First-principles data

HN(CH3)2 adsorbed on W(110)
functional: rev-vdW-DF2
remark: this method missed its lab check
adsorption energy (negative values indicate binding): -1.40 eV
formation energy relative to CH4(g), NH3(g) and H2(g): 0.49 eV

4H-SiC (space group P63mc), B on C's site next to B on C's site, 4H polytype, charge -1, spin 1/2, on the quasi-cubic site of C and the quasi-cubic site of C, about Cs symmetry, nucleus: Si with 2 C at 1.87 to 1.88 Å and 2 B at 1.96 Å, 1.96 Å from the atom with the most spin
functional: DD-PBE0 on HSE06 geometries
remark: the isotropic part lacks core polarization
A_iso(²⁹Si): 23.3 MHz
²⁹Si anisotropic HFCC A_aniso (A∥ = A_iso + 2A_aniso): -23.8 MHz

Lu-doped wurtzite AlN with Lu on 33.3% of cation sites, (0001)-oriented film at +1% biaxial strain, single Al32Lu16N48 special quasirandom structure
functional: LDA
remark: not checked against measurements
lattice constant a: 3.323 Å
c-axis length: 4.988 Å

HfSi (space group Pnma), (210) surface, outer planes as cut: Si2/Si2/Hf2/Hf2 at depths of 0.0/1.7/1.9/2.4 Å, axes: 6.9 × 3.8 × 5.2 Å
functional: RPBE//rev-vdW-DF2
remark: not checked against measurements
work function: 4.86 eV

gas-phase dissociative electron attachment e⁻ + Hnacnac → CH3NC(CH3)CHCCH3 + NHMe⁻, parent molecule: N,N'-dimethyl-2,4-pentanediimine (enamine)
functional: PBE0-D3(BJ)//ωB97X-D3(BJ)
remark: not checked against measurements
reaction threshold energy from thermochemistry at 0 K: 4.12 eV

gaseous LuH, name: lutetium monohydride
functional: CCSD(T)//ωB97X-D3(BJ)
remark: not checked against measurements
IE_v: 6.73 eV
adiabatic ionisation energy: 6.73 eV

interstitial Cl in a stack of monoclinic ZrO2(010) between TiN(001) electrodes with 5.5 more O per nm², 2.3 Å from the electrode's outer plane at interface 1, 9.2×10¹³ per cm²
functional: LAK
remark: one site in one model; only its sign was checked against measurements
shift of the metal/oxide barrier for electrons (positive toward higher effective work function): 0.06 eV

polar orthorhombic (Pca21) ZrO2, (001) film at +2% biaxial strain
functional: LDA
remark: not checked against measurements
lattice constant a: 5.318 Å
b-axis lattice parameter: 5.117 Å
c-axis length: 4.964 Å

amorphous indium-zinc oxide (1:2 In:Zn), O atom (bonded to 2 In and 2 Zn; 3.54 Å from the defect) at an O vacancy holding one H (charge -1; as H on metal; the missing O was bonded to 1 In and 3 Zn; nearest metals In at 1.9 Å, Zn at 1.9 Å, Zn at 2.3 Å, Zn at 2.4 Å and Zn at 3.6 Å)
functional: r2SCAN
remark: such values missed their lab check; a learned potential made the glass; it may ionize in a larger cell; metals trap two of the electrons, and in HSE06 such forms are almost never as stable as charge +1
¹⁷O C_Q: -1.66 MHz
ηQ: 0.14

AlRh (space group Pm-3m), O trapped at a vacancy of Al, 4 Al and 1 Rh neighbouring O, after migration of one Rh from its own sublattice to that of Al, energy to create the vacancy included, O supplied by O2 gas, Al removed to a pure Al reservoir
functional: r2SCAN
remark: not checked against measurements
E_sol (no ZPE): 2.19 eV
ZPE-corrected solution energy: 2.20 eV

α-AlF3(01-12) at its fivefold site, reaction Al(py)2* + 3 F* → Al vacancy + AlF3(py)2(g) (py = pyridine) at a top Al atom (originally bonded to 5 F), 1.92 nm² cell
functional: rev-vdW-DF2//r2SCAN+rVV10
remark: not checked against measurements; a state may be metastable
E_des of the etch product: 3.49 eV

interface model of orthorhombic Hf0.5Zr0.5O2(100) on a-SiO2, Hf atom (bonded to 7 O at 1.93 to 2.26 Å; 2.7 Å from the defect's centre; 1.3 Å into the orthorhombic Hf0.5Zr0.5O2 from the interface) at interstitial H (charge +1; 4.0 Å into the orthorhombic Hf0.5Zr0.5O2 from the interface) in a stack
functional: HSE06 ΔSCF
remark: atoms' shifts narrowly missed their lab check; one small model of the interface; the alloy is an ordered stand-in; the frozen core made Hf's shifts 21% too large in test molecules
change in the same atom's Hf 4f binding energy on introducing the defect: 0.26 eV

amorphous In-Ga-Zn-O (In:Ga:Zn = 1:1:2), O atom (bonded to 1 In, 2 Ga and 1 Zn at 1.89 to 2.44 Å), melt-quench model no. 4, without defects
functional: HSE06 on r2SCAN geometries
remark: such values missed their lab check; a learned potential made the glass
¹⁷O C_Q: 5.49 MHz

amorphous SiO2 with 4.1 OH per nm², full inhibitor layer of tris(dimethylamino)(methyl)silane (bound by SiMe(NMe2)3 + H* → SiC5H15N2* + C2H7N), 1.45 nm² cell, 1.4 molecules per nm²
functional: r2SCAN+rVV10
remark: one patch of a glass that a learned potential made; the slab has a lower form
largest gap diameter with the least tightly bound molecule missing: 8.2 Å
surface coverage θ from the molecules' van der Waals radii: 0.59
largest opening diameter: 4.5 Å
mean height of the topmost atoms of the molecules above the surface: 4.0 Å

amorphous In-Ga-Zn oxide (In:Ga:Zn = 2:2:1), Zn atom (bonded to 4 O at 1.95 to 1.98 Å), defect-free, quenched sample 5
functional: LAK on r2SCAN geometries
remark: such values missed their lab check; a learned potential made the glass
C_Q(⁶⁷Zn): 11.6 MHz

nitrogen dangling bond (two silicon neighbors) with added hydrogen close to the interface between Si3N4 and (001) silicon, located in Si, interface 1 at a distance of 0.7 Å
functional: HSE06
remark: one site in one model; a lower structure may be missing; this method missed its lab check
H detachment energy to a free atom (electron chemical potential at Si midgap, positive if bound): 3.69 eV
Eb vs. free H atom (EF = EC of Si, positive if bound): 3.12 eV

bare TiN(100) versus amorphous SiO2 with 4.1 OH per nm², initial uptake of MoOCl4 with no inhibitor, precursor pressure of 10 Pa
functional: transition-state theory on r2SCAN+rVV10 (no better than guessing on published processes)
remark: this method missed its lab check on sticking probabilities; first steps on ideal surfaces, not a film's selectivity; one patch of a glass that a learned potential made; the slab has a lower form; this approach missed its lab check on selectivity; uptake on TiN(100) may be too high
log10(rate on TiN(100) / rate on SiO2) at 250 °C: 1.2
log10(rate on TiN(100) / rate on SiO2) at 400 °C: 1.8
log10(rate on TiN(100) / rate on SiO2) at 550 °C: 2.3

SiH2OC(CH3)(CHC(CH3)(O))(a) → SiHOC(CH3)(CHC(CH3)(O))(a) + H(a) on CoSi2 (110) with Co/Si termination
functional: optB88-vdW//rev-vdW-DF2
remark: the same calculation in rev-vdW-DF2 missed its lab check
barrier height from the adsorbed reactant to the transition state: 0.16 eV

amorphous In-Ga-Zn-O (In:Ga:Zn = 3:1:1), In atom (bonded to 6 O; 3.75 Å from the defect) at an O vacancy holding one H (charge +1; as H on metal; the missing O was bonded to 2 In and 1 Ga; nearest metals Ga at 1.6 Å, In at 2.2 Å, In at 2.6 Å, In at 3.2 Å and In at 3.6 Å)
functional: LAK on r2SCAN geometries
remark: such values missed their lab check, which had only other elements; a learned potential made the glass
nuclear quadrupole interaction constant C_Q(¹¹⁵In): -184 MHz

diamond cubic Si (space group Fd-3m), Mg on Si's site, charge +1, spin 3/2, about Td symmetry
functional: DD-PBE0 on HSE06 geometries
remark: such values missed their lab check; not corrected for spin contamination; values under 150 MHz may be the supercell's
axial ZFS DSS from the spin-spin interaction alone: 0.00 MHz
magnitude of the zero-field splitting parameter E (spin-spin contribution only): 0.00 MHz

oxidation of the Ge–Si bond in the SiGe cluster model GeHF2-SiH3 by HO2⁻ in water, stepwise oxidative pathway, 1 M etchant, 3 added explicit waters
functional: r2SCAN-D4/SMD//B3LYP-D4
remark: this method missed its lab check; no saddle was found, so a constrained structure stands in for it
Gibbs free energy of the first transition state (Ge-O bond formation) relative to the separated reactants at 25 °C: 19.4 kJ/mol

anatase (O2Ti), substitutional Mn on the Ti site (Mn_{Ti}), most stable geometry for each charge state
functional: HSE06
remark: the supercell may bias an open shell's anisotropy; a doubtful electronic state; not checked against measurements
ΔE^f (q = -1, EF = Ev, hydrostatic, ΔV/V0 = -1.5%): 28 meV
change in defect formation energy at -1% strain under uniaxial stress along [100], charge state -1, Fermi level at the VBM: 26 meV

free-standing h-BN monolayer with one B vacancy, the 3 atoms bordering it swapped for O, plus one Ir adatom
functional: RPBE on r2SCAN+rVV10 geometries
remark: the same calculation in r2SCAN+rVV10 missed its lab check
depth of the deepest binding site below the free-atom energy (positive if bound): 0.96 eV
relative energy of the permeation transition state (reference: isolated atom): 0.60 eV
energy change from an adatom on the pristine sheet to the most stable site: -0.72 eV
saddle-point energy for permeation through the sheet, relative to an adatom on the pristine sheet: 0.83 eV

amorphous InGaZnO4, O atom (bonded to 1 Ga and 2 Zn; 3.01 Å from the defect) at an O vacancy holding two H (charge 0; as two H on metals; the missing O was bonded to 1 In, 1 Ga and 1 Zn; nearest metals Ga at 1.8 Å, Zn at 2.2 Å, In at 2.3 Å, Zn at 2.8 Å and Ga at 3.6 Å)
functional: r2SCAN
remark: not checked against measurements; a learned potential made the glass; includes a lasting rearrangement of the glass; with the core hole its sign may differ
initial-state O 1s core-level binding energy shift relative to the O average in the defect-free film: -0.14 eV
ΔEB(O 1s, initial state) with respect to the same site in the defect-free cell: 0.31 eV

NiSi (space group Pnma), dissolved In, rich limits set by the pure elements or spontaneous vacancies, ignoring other compounds
functional: PBEsol on r2SCAN geometries
remark: not checked against measurements
equilibrium interstitial diffusion activation energy Q in the Ni-rich limit, measured from its lowest-energy site: 5.21 eV
equilibrium interstitial diffusion activation energy Q in the Si-rich limit, measured from its lowest-energy site: 4.03 eV

Pt (space group Fm-3m), solute Ag on the (111) surface, unreconstructed, with the B step (close-packed, with a triangular microfacet), on the vicinal (332) surface with terraces 12.8 Å wide, one Ag per 8.3 Å of step, with Ag as an adatom on the terrace, in an hcp hollow
functional: PBEsol
remark: not checked against measurements; on a coarse k-mesh
energy relative to the most stable adatom site on the terrace: 0.03 eV

Ti (space group P63/mmc), dissolved Al
functional: PBEsol on r2SCAN geometries
remark: the same calculation in r2SCAN missed its lab check on differences between solutes
equilibrium activation energy for diffusion by the vacancy mechanism, relative to its most stable site: 3.04 eV

Al(CH3)3* + MoO2Cl2* → Al(CH3)3Cl* + MoO2Cl* on Mo(111)
functional: RPBE//rev-vdW-DF2
remark: only an estimate, as no saddle converged
activation energy relative to the separately adsorbed reactants: 2.54 eV

gas-phase reaction RhBr3 + H2 → RhHBr2 + HBr
functional: r2SCAN-D4//PBE0-D3(BJ)
remark: not checked against measurements; a ground state's spin is unsure
reaction enthalpy ΔHr at T = 298 K: 32.1 kJ/mol

amorphous Si3N4 surface with 4.3 NH2 nm⁻² and 4.3 NH nm⁻², tetrakis(dimethylamido)hafnium adsorbed on a full inhibitor layer of butyltrihydroxysilane (bound by Si(nBu)(OH)3 + NH2* → SiC4H11O3* + NH3; 3.4 per nm²), less one molecule per cell,, 1.16 nm² supercell
functional: r2SCAN+rVV10
remark: not checked against measurements; one patch of a glass that a learned potential made; the reference layer relaxed to a lower form; the slab has a lower form
molecular ΔE_ads (negative for binding): -1.27 eV

monoclinic (P21/c) ZrO2 with Ti on 6.25% of the cation sites, clamped to the polar phase's (001) plane at -2% biaxial strain, in its own lowest orientation, one quasi-random Zr30Ti2O64 cell
functional: HSE06 on r2SCAN+rVV10 geometries
remark: not checked against measurements
computed band-gap energy (counting any defect levels): 4.81 eV

hydrogenated amorphous silicon carbonitride (a-SiCN:H, 21 at.% H, Si46N32C26H28 cell), reaction Si-H + H2O → Si-OH + H2 of one molecule with one Si-H bond, minimum over the sampled bonds of this type
functional: rev-vdW-DF2 on r2SCAN+rVV10 geometries
remark: barely checked against measurements; the glass is a bond-switching model; this glass's gap and easiest reactions may be those of defects; probably about 0.2 eV too low, to judge by coupled cluster on molecules
transition-state energy relative to the gas-phase molecule and pristine glass: 0.80 eV